Calculated properties

ZrTiSi4 (F222), neutral C interstitial, 36-atom cell, from the pure elements by PET-OMat-S (machine-learned potential) -> formation energy 2.04 eV
cubic dititanium carbide, neutral oxygen interstitial (O_i), C-rich environment, 24 atoms per supercell by revTPSS (remark: doubtful: it includes the strain energy of another functional's geometry) -> formation energy -5.93 eV
ZrTiHf2C2N2 (P4/mmm), neutral Hf vacancy, 32-atom cell, from the pure elements by DFT-r2SCAN -> formation energy 6.49 eV
1T-platinum ditelluride, neutral tellurium-on-platinum antisite (Te_Pt), Te-rich environment, 27 atoms per supercell by r2SCAN+D3(BJ) (remark: doubtful) -> formation energy 0.99 eV
Al2AsP (P-4m2), neutral As-on-P antisite, 32-atom cell, from the pure elements by DFT-PBEsol -> formation energy 0.27 eV
Ti3HfO8 (Pm), neutral oxygen vacancy (V_O) (site 6 of 8), 24-atom host supercell, chemical potentials taken from the elemental phases by WC (remark: doubtful: it includes the strain energy of another functional's geometry) -> formation energy 6.18 eV
Ti2TaBa3O9 (P4/mmm), neutral oxygen vacancy (V_O) (site 4 of 4), 30-atom host supercell, chemical potentials taken from the elemental phases by DFT (LDA) (remark: doubtful: it includes the strain energy of another functional's geometry) -> formation energy 6.60 eV
Au2ClBr (I4_1md), neutral chlorine-on-bromine antisite (Cl_Br), in-plane strain: -2.4% biaxial, plane: (001), cell size: 32 atoms, μi = μi(pure element) by DFT-PBE -> formation energy -0.12 eV
PtHfSi2 (Pmn2_1), neutral silicon-on-platinum antisite (Si_Pt), 32-atom host supercell, chemical potentials taken from the elemental phases by DFT-r2SCAN (remark: doubtful: it includes the strain energy of another functional's geometry) -> formation energy 2.76 eV
GeSb2STe3 (R3m), neutral germanium-on-tellurium antisite (Ge_Te) (next to 6 Sb), 28-atom host supercell, chemical potentials taken from the elemental phases by rev-vdW-DF2 -> formation energy 1.19 eV
indium pyrosilicate (In2Si2O7) (C2/m), neutral oxygen vacancy (V_O) (site 2 of 3), 33-atom host supercell, chemical potentials taken from the elemental phases by DFT-PBEsol (remark: doubtful: it includes the strain energy of another functional's geometry) -> formation energy 5.46 eV
SnSi3Ge4 (P3m1), neutral silicon vacancy (V_Si) (next to 4 Si), 32-atom host supercell, chemical potentials taken from the elemental phases by DFT-PBE -> formation energy 2.26 eV
Ge3C (R3m), neutral carbon-on-germanium antisite (C_Ge) (next to 3 C), Ge-rich environment, 28 atoms per supercell by LAK (remark: doubtful: it includes the strain energy of another functional's geometry) -> formation energy 2.37 eV
indium monophosphide (InP) (I-4m2), neutral indium vacancy (V_In), 32-atom supercell at +2% equibiaxial strain parallel to (001), In-rich growth conditions by PET-OMAD-S (machine-learned potential) -> formation energy 4.35 eV
AlScY2O6 (P-6m2), neutral hydrogen interstitial (H_i), 30-atom host supercell, chemical potentials taken from the elemental phases by DFT (LDA) (remark: doubtful: it includes the strain energy of another functional's geometry) -> formation energy 1.97 eV
BiSbS3 (P-1), neutral antimony vacancy (V_Sb), 30-atom host supercell, chemical potentials taken from the elemental phases by PBEsol+D3(BJ) (remark: doubtful: it includes the strain energy of another functional's geometry) -> formation energy 2.95 eV